Q: What does PET-OMat-S (machine-learned potential) give for HgPb4S4Se (Cm, No. 8)?
A: The bulk modulus is 23 GPa.

Task: estimate the DFT (PBE) result for SnHfCd4O8 (P2/m, No. 10).
Answer: volume 13.4 Å³/atom

Q: What does HSE06@PBE give for Zn2CdSSe2 (P3m1, No. 156) (under 0.5 GPa pressure)?
A: The computed band gap is 2.25 eV.

Q: What does DFT (PBEsol) give for ordered Rb0.5Li0.5TaO3 (P4/mmm, No. 123)?
A: The lowest optical phonon at the zone centre (negative if imaginary) is -206.2 cm⁻¹ and the mean electronic relative permittivity is 5.567.